Crystal & Symmetry & Case & Theory & Result \\
\hline
SrGe2Se3 & Immm & - & GGA-PBEsol & computed band gap 0.8 eV \\
SrLa2SnO6 & R-3 & - & SevenNet-l3i5 (machine-learned potential) & shear modulus (Hill average) 46.81 GPa; Young's modulus (Hill average) 119.6 GPa; elastic constant C11 184.1 GPa; elastic constant C12 78.27 GPa; elastic constant C13 40.06 GPa; elastic constant C33 138.9 GPa \\
Cd5ZnSSe5 & P3m1, no. 156 & (0001)-plane biaxial strain: -3%, cell clamped out of plane & HSE & electron effective mass 0.13 m_e \\
FePtNi3 & Cmcm & - & PET-OMat-S (machine-learned potential) & shear modulus (Hill average) 87.45 GPa; Young's modulus (Hill average) 226.4 GPa; Poisson's ratio (Hill average) 0.294; longitudinal speed of sound in a polycrystal 5.051 km/s; transverse speed of sound in a polycrystal 2.727 km/s; elastic Debye temperature 395.2 K \\